At the LAK + Boltzmann transport with a constant relaxation time level, Zr5Sn3S in P63/mcm (r2SCAN structure) (remark: the same calculation in r2SCAN missed its lab check on Hall coefficients for a constant mean free path; a component's sign depends on the scattering that is assumed; so anisotropic that a polycrystal's value can lie far from the mean) shows a low-field ordinary Hall constant at 295 K for a field applied along the a direction (positive if hole-like) of 6.70 ×10⁻¹⁰ m³/C, an initial slope dρ_H/dB of the ordinary Hall resistivity at 295 K for B ∥ c (negative if electron-like) of 0.911 ×10⁻¹⁰ m³/C and an orientation-averaged normal Hall coefficient at 295 K (low field, negative for n-type conduction) of 4.77 ×10⁻¹⁰ m³/C. According to r2SCAN + Boltzmann transport with a constant relaxation time, alpha-tungsten monoboride (crystal structure from r2SCAN) (remark: this method missed its lab check on Hall coefficients for a constant mean free path) has a low-field ordinary Hall constant at 295 K for a field applied along the a direction (positive if hole-like) of -1.20 ×10⁻¹⁰ m³/C, an initial slope dρ_H/dB of the ordinary Hall resistivity at 295 K for B ∥ c (negative if electron-like) of -0.457 ×10⁻¹⁰ m³/C and an orientation-averaged normal Hall coefficient at 295 K (low field, negative for n-type conduction) of -0.951 ×10⁻¹⁰ m³/C. According to r2SCAN + Boltzmann transport with a constant mean free path, TiRe in Pm-3m, cubic (crystal structure from r2SCAN) (remark: this method missed its lab check) has an ordinary RH (295 K, B → 0) of 1.71 ×10⁻¹⁰ m³/C. At the r2SCAN + Boltzmann transport with a constant mean free path level, Sc4NCl6 in Pbam, orthorhombic (r2SCAN-optimized geometry with lattice parameters c < a < b) (remark: this method missed its lab check; so anisotropic that a polycrystal's value can lie far from the mean; numerically unsure, as it hardly conducts in one direction) shows a low-field ordinary Hall constant at 295 K for a field applied along the a direction (positive if hole-like) of -30.3 ×10⁻¹⁰ m³/C, an ordinary Hall effect (OHE) coefficient in a weak b-axis magnetic field at 295 K (negative for electrons) of -30.6 ×10⁻¹⁰ m³/C, an initial slope dρ_H/dB of the ordinary Hall resistivity at 295 K for B ∥ c (negative if electron-like) of 120 ×10⁻¹⁰ m³/C and an orientation-averaged normal Hall coefficient at 295 K (low field, negative for n-type conduction) of 19.8 ×10⁻¹⁰ m³/C. At the HSE06 + Boltzmann transport with a constant relaxation time level, Ir4Si5 in P21/m (r2SCAN structure, axes b < a < c) (remark: the same calculation in r2SCAN missed its lab check on Hall coefficients for a constant mean free path; so anisotropic that a polycrystal's value can lie far from the mean) shows an orientation-averaged normal Hall coefficient at 295 K (low field, negative for n-type conduction) of -5.28 ×10⁻¹⁰ m³/C. At the LAK + Boltzmann transport with a constant mean free path level, Zr3Al4C6 in R-3m, rhombohedral (crystal structure from r2SCAN) (remark: the same calculation in r2SCAN missed its lab check; a component's sign depends on the scattering that is assumed; may not be converged; so anisotropic that a polycrystal's value can lie far from the mean) shows a low-field ordinary Hall constant at 295 K for a field applied along the a direction (positive if hole-like) of 15.1 ×10⁻¹⁰ m³/C, an initial slope dρ_H/dB of the ordinary Hall resistivity at 295 K for B ∥ c (negative if electron-like) of 1.45 ×10⁻¹⁰ m³/C and an orientation-averaged normal Hall coefficient at 295 K (low field, negative for n-type conduction) of 10.5 ×10⁻¹⁰ m³/C. According to LAK + Boltzmann transport with a constant relaxation time, δ-yttrium(II) hydride (crystal structure from r2SCAN) (remark: the same calculation in r2SCAN missed its lab check on Hall coefficients for a constant mean free path) has an ordinary RH (295 K, B → 0) of -0.041 ×10⁻¹⁰ m³/C. At the r2SCAN + Boltzmann transport with a constant relaxation time level, Cs in Im-3m (r2SCAN structure) (remark: this method missed its lab check on Hall coefficients for a constant mean free path) shows an ordinary RH (295 K, B → 0) of -7.41 ×10⁻¹⁰ m³/C. At the r2SCAN+SOC + Boltzmann transport with a constant mean free path level, Y2Ir3Ge5 in Ibam (r2SCAN structure, axes c < a < b) (remark: the same calculation in r2SCAN missed its lab check) shows a low-field ordinary Hall constant at 295 K for a field applied along the a direction (positive if hole-like) of 2.73 ×10⁻¹⁰ m³/C, an ordinary Hall effect (OHE) coefficient in a weak b-axis magnetic field at 295 K (negative for electrons) of -1.08 ×10⁻¹⁰ m³/C, an initial slope dρ_H/dB of the ordinary Hall resistivity at 295 K for B ∥ c (negative if electron-like) of 9.30 ×10⁻¹⁰ m³/C and an orientation-averaged normal Hall coefficient at 295 K (low field, negative for n-type conduction) of 3.65 ×10⁻¹⁰ m³/C. At the r2SCAN+SOC + Boltzmann transport with a constant mean free path level, Hf2Ni3Si4 in Cmce, orthorhombic (r²SCAN geometry, a < c < b setting) (remark: the same calculation in r2SCAN missed its lab check; a component's sign depends on the scattering that is assumed; so anisotropic that a polycrystal's value can lie far from the mean) shows a low-field ordinary Hall constant at 295 K for a field applied along the a direction (positive if hole-like) of 8.44 ×10⁻¹⁰ m³/C, an ordinary Hall effect (OHE) coefficient in a weak b-axis magnetic field at 295 K (negative for electrons) of 2.13 ×10⁻¹⁰ m³/C, an initial slope dρ_H/dB of the ordinary Hall resistivity at 295 K for B ∥ c (negative if electron-like) of -1.40 ×10⁻¹⁰ m³/C and an orientation-averaged normal Hall coefficient at 295 K (low field, negative for n-type conduction) of 3.06 ×10⁻¹⁰ m³/C. At the PBEsol + Boltzmann transport with a constant mean free path level, ZrSiTe (zirconium silicon telluride) in P4/nmm, tetragonal (crystal structure from r2SCAN) (remark: the same calculation in r2SCAN missed its lab check; without dispersion, so weakly bound layers or chains may lie too far apart; so anisotropic that a polycrystal's value can lie far from the mean) shows a low-field ordinary Hall constant at 295 K for a field applied along the a direction (positive if hole-like) of -14.2 ×10⁻¹⁰ m³/C, an initial slope dρ_H/dB of the ordinary Hall resistivity at 295 K for B ∥ c (negative if electron-like) of 1.34 ×10⁻¹⁰ m³/C and an orientation-averaged normal Hall coefficient at 295 K (low field, negative for n-type conduction) of -9.03 ×10⁻¹⁰ m³/C. According to r2SCAN + Boltzmann transport with a constant relaxation time, TaN (tantalum(III) nitride) in P-62m, hexagonal (crystal structure from r2SCAN) (remark: this method missed its lab check on Hall coefficients for a constant mean free path; the mean Hall coefficient's sign depends on the scattering that is assumed) has a low-field ordinary Hall constant at 295 K for a field applied along the a direction (positive if hole-like) of 5.70 ×10⁻¹⁰ m³/C, an initial slope dρ_H/dB of the ordinary Hall resistivity at 295 K for B ∥ c (negative if electron-like) of -2.18 ×10⁻¹⁰ m³/C and an orientation-averaged normal Hall coefficient at 295 K (low field, negative for n-type conduction) of 3.07 ×10⁻¹⁰ m³/C.